First-principles data

Ba<sub>4</sub>ZnCdAs<sub>2</sub>Sb<sub>2</sub> (space group Cm, No. 8) was studied in hybrid DFT (HSE06), where its median optical transition energy E<sub>med</sub> equals 3.353 eV.
T-YNbO<sub>4</sub> was studied in DFT-PBEsol, where its median optical transition energy E<sub>med</sub> equals 7.878 eV.
CdHfO<sub>3</sub> (space group R-3, No. 148) was studied in DSH, where its median optical transition energy E<sub>med</sub> equals 11.20 eV.
Within MS0, CdAl<sub>4</sub>As<sub>4</sub>S (space group Cm, No. 8) is found to have a median optical transition energy E<sub>med</sub> of 5.168 eV.
Mg2NH (space group Fd-3m) was studied in DFT-PBEsol, where its median optical transition energy E<sub>med</sub> equals 5.142 eV.
AlGaO3 (space group P61) was studied in hybrid DFT (HSE06), where its median optical transition energy E<sub>med</sub> equals 13.18 eV.
Ag<sub>4</sub>Cd<sub>2</sub>SiGeS<sub>8</sub> (space group Pm, No. 6) was studied in CAM-B3LYP, where its median optical transition energy E<sub>med</sub> equals 10.02 eV.
Zn8S2TeSe5 (space group Pm) was studied in LC-ωPBE, where its median optical transition energy E<sub>med</sub> equals 11.62 eV.
GaAl<sub>3</sub>P<sub>4</sub> (space group Pmm2, No. 25) (biaxially strained by -0.75% in the (100) plane ({110} in cubic notation)) was studied in EV93, where its median optical transition energy E<sub>med</sub> equals 5.016 eV.
Within M06-HF, Ag3TeS3F (space group R3m) is found to have a median optical transition energy E<sub>med</sub> of 12.34 eV.
ScNbO<sub>4</sub> (space group I4<sub>1</sub>/a, No. 88) was studied in hybrid DFT (HSE06), where its median optical transition energy E<sub>med</sub> equals 9.024 eV.
Within DFT (r2SCAN), Mg<sub>3</sub>Zn<sub>3</sub>B<sub>2</sub>N<sub>6</sub> (space group I4mm, No. 107) is found to have a median optical transition energy E<sub>med</sub> of 6.673 eV and an energy relative to the composition-weighted average of Mg<sub>3</sub>BN<sub>3</sub> and Zn<sub>3</sub>BN<sub>3</sub> in their P4/mmm forms of -22.58 meV atom⁻¹.
In<sub>5</sub>P<sub>3</sub>S<sub>3</sub> (space group Pmm2, No. 25) was studied in hybrid DFT (HSE06), where its median optical transition energy E<sub>med</sub> equals 5.654 eV.
Within DFT (r2SCAN), Mg<sub>4</sub>Ag<sub>2</sub>InGaS<sub>8</sub> (space group Amm2, No. 38) is found to have a median optical transition energy E<sub>med</sub> of 6.909 eV and an energy relative to the composition-weighted average of Mg<sub>2</sub>AgInS<sub>4</sub> and Mg<sub>2</sub>AgGaS<sub>4</sub> in their I-42m forms of 3.526 meV atom⁻¹.
Within SCAN+rVV10, Mg2AsP7 (space group P1) is found to have a median optical transition energy E<sub>med</sub> of 4.769 eV.
Within DFT-PBEsol, β-cristobalite-type GeO<sub>2</sub> (space group I-42d, No. 122) is found to have a median optical transition energy E<sub>med</sub> of 9.800 eV.
stannite Cu<sub>2</sub>CdGeSe<sub>4</sub> (space group I-42m, No. 121) was studied in mBJ, where its median optical transition energy E<sub>med</sub> equals 4.009 eV.
Within DD-RSH-CAM, Sr<sub>3</sub>Ta<sub>2</sub>O<sub>8</sub> (space group R-3m, No. 166) is found to have a median optical transition energy E<sub>med</sub> of 12.08 eV.
alpha-AgAlO<sub>2</sub> was studied in hybrid DFT (HSE06), where its median optical transition energy E<sub>med</sub> equals 6.482 eV.
Within G0W0+BSE, KNa<sub>3</sub>H<sub>4</sub>S<sub>4</sub> (space group P1, No. 1) is found to have a median optical transition energy E<sub>med</sub> of 8.218 eV.
Within DFT (r2SCAN), In<sub>2</sub>AlAsSb<sub>2</sub> (space group P1, No. 1) is found to have a median optical transition energy E<sub>med</sub> of 3.491 eV.
Within DFT (r2SCAN), MgGa<sub>2</sub>GeN<sub>4</sub> (space group Amm2, No. 38) is found to have a median optical transition energy E<sub>med</sub> of 7.660 eV.
Mg<sub>4</sub>ZnSSe<sub>4</sub> (space group P1, No. 1) was studied in DFT (r2SCAN), where its median optical transition energy E<sub>med</sub> equals 6.743 eV.
Within r2SCAN+rVV10, Mg3BN3 (space group P4/mmm) is found to have a median optical transition energy E<sub>med</sub> of 7.746 eV.